DFT results

At the PET-OMat-S (machine-learned potential) level, the cobalt platinum selenide CoPt3Se6 (R-3) shows an elastic constant C44 of 10.86 GPa, a highest zone-centre vibration of the computed cell of 223.4 cm⁻¹, a Poisson's ratio (Hill average) of 0.346, a longitudinal speed of sound in a polycrystal of 3.068 km/s, a transverse speed of sound in a polycrystal of 1.490 km/s and an elastic Debye temperature of 181.2 K. According to DFT-r2SCAN, intermetallic PdIn2(1 1 1) (Fm-3m) (11.0-Å-thick slab) has a mean distance to the nearest neighbour of 2.746 Å, a distance between the film's outermost nuclei of 8.999 Å and a shortest distance between two atoms of 2.738 Å. At the DFT-PBEsol level, the point defect Bi_S (site 1 of 3) in S5Se3Sn3W (Cm) (1 out of 10) shows a substitution energy of 0.66 eV. According to DFT (LDA), intermetallic BaSrIrGa (R3m) has a density of states within about 0.2 eV of the Fermi level of 0.849 states/eV per atom and a mean Fermi velocity of 2.565 10⁵ m/s. According to HISS, F4NbOTl(1 0 0) (C2) (9.3-Å-thick slab) has a calculated band gap of 5.66 eV. According to MACE-MPA-0+D3(BJ) (machine-learned potential), the (010) surface of In3BAs2Sb2 (Cm) (6.3 Å film) has a surface energy of 0.59 J/m². According to DFT (LDA), the point defect Ta_V (next to 12 Co) in intermetallic V3Co7 (C2/m) (1 out of 9) has a density of states within about 0.4 eV of the Fermi level of 1.012 states/eV per atom. According to DFT-r2SCAN, intermetallic Hf3Mn2Pd(1 1 0) (P4/mmm) (4.5-Å-thick slab) has a mean distance to the nearest neighbour of 2.665 Å, a distance between the film's outermost nuclei of 2.714 Å and a shortest distance between two atoms of 2.635 Å. At the DFT (LDA) level, intermetallic RuRh2Pt(1 1 0) (P4mm) (5.7-Å-thick slab) (remark: doubtful: it includes the strain energy of another functional's geometry) shows a surface energy of 3.17 J/m². According to DFT-HSE06, the (1 0 0) surface plane of rubidium magnesium silver telluride RbMgAgTe2 (I-4m2) (9.0-Å-thick slab) (remark: doubtful: the cells may differ in a second way, such as a distortion that only some of them made, so their differences needn't come from the stated change) has a calculated smallest direct gap of 2.167 eV. According to r2SCAN+rVV10+SOC, intermetallic La3Au8Al3 (P-1) has a density of states within about 0.4 eV of the Fermi level of 0.473 states/eV per atom. At the DFT-r2SCAN level, AlGa3InN6Sc (R3) shows a lattice constant a of 5.721 Å and a lattice constant c of 15.68 Å. According to DFT-HSE06, the (0 1 0) surface plane of strontium zirconium tin oxide Sr2ZrSnO6 (P21/c) (11.5-Å-thick slab) has a calculated band gap of 4.30 eV. At the rVV10 level, the point defect N_S (site 1 of 3) in Pt3S3Se5V (Cm) (11.1% N substitution) shows a lattice constant a of 12.64 Å, a lattice constant b of 3.639 Å, a lattice constant c of 12.66 Å, a mean distance from the doped site to its 3 nearest neighbours of 2.166 Å and a change in volume per atom of -1.429 %. At the TM level, intermetallic Fe3Pt2(1 0 1) (I4/mmm) (7.9-Å-thick slab) (remark: doubtful: it includes the strain energy of another functional's geometry) shows a surface energy of 2.70 J/m². At the DFT-PBEsol level, As2In3P(1 0 0) (Imm2) (4.3-Å-thick slab) shows a surface energy of 0.49 J/m². At the PBEsol+DMFT level, intermetallic VCrFe5 (I4mm) shows a calculated band gap of 0.00 eV. At the PET-OMat-S (machine-learned potential) level, the point defect N_C in manganese zinc carbide Mn2ZnC (R-3m) (1 out of 7) shows a substitution energy of -0.64 eV. According to DFT (LDA), intermetallic Ta2VFe(1 1 0) (P4/mmm) (8.7-Å-thick slab) (remark: doubtful: it includes the strain energy of another functional's geometry) has a surface energy of 2.96 J/m². According to OFR2, the calcium tungsten nitride Ca3WN3 (P63/m) has a density of states within about 0.4 eV of the Fermi level of 0.480 states/eV per atom. According to rSCAN, an isolated sheet of CrSiTe3 (chromium silicon telluride) (R-3) (1-layer) has a largest spin moment on one atom of 3.312 μB. At the DFT-r2SCAN level, intermetallic EuCdSn(10-10) (P63mc) (8.5-Å-thick slab) (remark: doubtful) shows a density of states within about 0.2 eV of the Fermi level of 1.483 states/eV per atom. At the DFT-r2SCAN level, intermetallic TaTiCo3Ru3 (Pm) shows a mean distance from Co to its 12 nearest neighbours of 2.627 Å and a mean distance from Ru to its 12 nearest neighbours of 2.641 Å. At the DFT-PBEsol level, ordered Hf2Sn0.5Ge0.5 (P4/mcc) shows a volume of 20.2 Å³ per atom. At the DFT-PBEsol level, Li substituting for Mn (next to 4 Co and 4 Mn) in Mn2CoAl (F-43m) (1 in 16) (remark: doubtful: the moment doesn't fit the electron count, so bands are partly filled on this k-mesh) shows a net spin moment of the cell of 10.22 μB and a largest spin moment on one atom of 2.462 μB. At the DFT-r2SCAN level, the neutral point defect Va_B in barium strontium platinum boride Ba2SrPt7B2 (C2/m) (supercell of 36 atoms) shows a mean outward shift of the defect site's first shell of neighbours of 0.006 Å and a largest shift of a host atom of 0.136 Å. According to r2SCAN+SOC, the neutral point defect Va_In in ordered Sr0.5Ca0.5Pd2In (P-6m2) (supercell of 32 atoms) has a density of states within about 0.4 eV of the Fermi level of 0.418 states/eV per atom. At the DFT-r2SCAN level, fcc palladium shows a lattice constant a of 3.911 Å. In the lab, it shows a = 3.88 Å. At the DFT-r2SCAN level, the point defect Te_As in AsGa6N2P3 (P3m1) (1 out of 4) (remark: doubtful) shows a substitution energy of 1.28 eV. At the DFT-HSE06 level, the neutral point defect Ar_i in Ga2O3 (gallia) (P63/mmc) (supercell of 40 atoms) shows a largest shift of a host atom of 1.163 Å. At the HISS level, Pb4Se2SnTe3(0 1 0) (Imm2) (12.6-Å-thick slab) (remark: doubtful: the k-points may have missed a band edge, or a crossing of bands) shows a calculated smallest direct gap of 1.512 eV. At the DFT-r2SCAN level, intermetallic Ti4Mo(1 0 0) (I4/m) (10.7-Å-thick slab) shows a mean distance to the nearest neighbour of 2.639 Å, a distance between the film's outermost nuclei of 9.633 Å and a shortest distance between two atoms of 2.579 Å.